DFT results

According to PBEsol, kesterite-type copper zinc silicon sulfide (in the unit cell of Cu2ZnGeS4) has a bulk elastic modulus of 77 GPa.

At the SevenNet-0 (machine-learned potential) level, trigonal BaMgCu2P2 (P-3m1) shows a bulk elastic modulus of 81 GPa.

At the r2SCAN level, trigonal Zr3Pt2NiSi3 (P3m1) (in the unit cell of Ti3Pt2NiSi3) shows a bulk elastic modulus of 267 GPa.

At the PET-OMat-S (machine-learned potential) level, tetragonal ZrCd2 (I4_1/amd) shows a bulk elastic modulus of 82 GPa.

According to MACE-MPA-0 (machine-learned potential), rhombohedral InAl3BAs5 (R3m) has a bulk elastic modulus of 72 GPa.

According to PET-OMat-S (machine-learned potential), PtCu6Al (P-6m2) has a bulk elastic modulus of 145 GPa.

According to PET-MAD-S 1.6 (machine-learned potential), trigonal HfTaGaC (P-3m1) has a bulk elastic modulus of 161 GPa.

At the PET-OMat-S (machine-learned potential) level, tetragonal V2Al (I4/mmm) (in the unit cell of Nb2Al) shows a bulk elastic modulus of 43 GPa.

According to r2SCAN, cubic TiCu2Ga (Fm-3m) has a bulk elastic modulus of 150 GPa.

According to SevenNet-0 (machine-learned potential), monoclinic ordered MgS0.6Se0.4 (Cm) has a bulk elastic modulus of 50 GPa.

At the optB86b-vdW level, Ti3Si (Fm-3m) shows a bulk elastic modulus of 137 GPa.

At the PET-MAD-S 1.6 (machine-learned potential) level, rhombohedral BaRa2Al3Si3H3 (R3) shows a bulk elastic modulus of 46 GPa.

At the rev-vdW-DF2 level, KSbBr4 (C2/m) shows a bulk elastic modulus of 13 GPa.

At the PET-OMat-S (machine-learned potential) level, orthorhombic FeCo7 (Pmmm) shows a bulk elastic modulus of 173 GPa.

At the rVV10 level, Fe3SnSe2 (P63/mmc) shows a bulk elastic modulus of 53 GPa.

According to SevenNet-l3i5 (machine-learned potential), hexagonal Zn3S2Te (P6_3mc) has a bulk elastic modulus of 56 GPa.

According to r2SCAN, trigonal KTlZn2P2 (P-3m1) has a bulk elastic modulus of 45 GPa.

According to PBEsol, trigonal Fe9Al2Ge (P-3m1) has a bulk elastic modulus of 193 GPa.

According to HSE06, cubic V6SnSb (Pm-3) has a bulk elastic modulus of 193 GPa.

According to SevenNet-l3i5 (machine-learned potential), rhombohedral LiTmSe2 (R-3m) has a bulk elastic modulus of 40 GPa.

At the SevenNet-l3i5 (machine-learned potential) level, rhombohedral ordered Cd0.4Hg0.2Zn0.4Se (R3m) shows a bulk elastic modulus of 48 GPa.

At the PBEsol level, trigonal Ca2Ni3CuGaSi (P3m1) shows a bulk elastic modulus of 77 GPa.

At the PBEsol level, tetragonal Pt2RhCo4Ni (P4/mmm) shows a bulk elastic modulus of 242 GPa.

According to PET-OMAD-S (machine-learned potential), monoclinic TiMo (C2/m) has a bulk elastic modulus of 165 GPa.